Computed values

Q: What does hybrid DFT (HSE06) give for Pd2PtCu (P4/mmm)?
A: The ΘD (elastic) is 259.4 K.

Task: estimate the PET-MAD-S 1.6 (machine-learned potential) result for Cu4AgLi5 (No. 65).
Answer: ΘD (elastic) 311.9 K

Task: estimate the hybrid DFT (HSE06) result for AlGaNAs (No. 115).
Answer: ΘD (elastic) 475.2 K

Q: What does MACE-MPA-0 (machine-learned potential) give for In2SiGeO7 (No. 74)?
A: The ΘD (elastic) is 538.2 K.

Task: estimate the DFT (PBEsol) result for IrLaH6 (No. 166).
Answer: ΘD (elastic) 397.3 K

Q: What does SevenNet-0 (machine-learned potential) give for Be3Hg2MgS6 (No. 8)?
A: The ΘD (elastic) is 302.7 K.

Task: estimate the DFT (PBEsol) result for Hf2BTe (No. 166).
Answer: ΘD (elastic) 345.8 K

Q: What does BEEF-vdW give for Au4K6BrCl (No. 139)?
A: The ΘD (elastic) is 136.2 K.

Task: estimate the SevenNet-0 (machine-learned potential) result for SnLiNaO3 (No. 5).
Answer: ΘD (elastic) 351.9 K

Task: estimate the DFT (PBEsol) result for W2CSi (No. 31).
Answer: ΘD (elastic) 421.4 K

Task: estimate the DFT (PBEsol) result for InGa3P2Bi2 (No. 38).
Answer: ΘD (elastic) 218.5 K

Task: estimate the DFT (PBEsol) result for TaAlBa2O6 (No. 225).
Answer: ΘD (elastic) 525.5 K

Q: What does DFT (r2SCAN) give for Ga4ScLuS8 (No. 12)?
A: The ΘD (elastic) is 303.5 K.

Task: estimate the DFT (PBEsol) result for BaIn2O4 (I41/amd).
Answer: ΘD (elastic) 260.0 K

Q: What does DFT (PBEsol) give for RbKAuBi (P21/m)?
A: The ΘD (elastic) is 108.5 K.

Task: estimate the hybrid DFT (HSE06) result for Ba2Ni3Ga (Pmm2).
Answer: ΘD (elastic) 223.5 K

Q: What does HISS give for GaNi2Mg (No. 123) (remark: doubtful: it relaxed to a cell whose proportions differ from the given one's by over 8%)?
A: The ΘD (elastic) is 385.7 K.

Task: estimate the DFT (PBEsol) result for LiBiTi2O6 (Pmm2).
Answer: ΘD (elastic) 355.1 K

Q: What does PET-OMAD-S (machine-learned potential) give for K2TlGaSe6 (Cm)?
A: The ΘD (elastic) is 147.4 K.

Task: estimate the PET-MAD-S 1.6 (machine-learned potential) result for GaTa2C (No. 166).
Answer: ΘD (elastic) 307.9 K

Task: estimate the DFT (PBEsol) result for ZnBaOTe (No. 156).
Answer: ΘD (elastic) 211.5 K

Q: What does PET-OMAD-S (machine-learned potential) give for ordered AlP0.6As0.4 (No. 44)?
A: The ΘD (elastic) is 438.6 K.

Task: estimate the PET-OMAD-S (machine-learned potential) result for B2Al2NP3 (No. 5).
Answer: ΘD (elastic) 752.0 K

Q: What does hybrid DFT (HSE06) give for HfNbInAl (P4mm)?
A: The ΘD (elastic) is 342.6 K.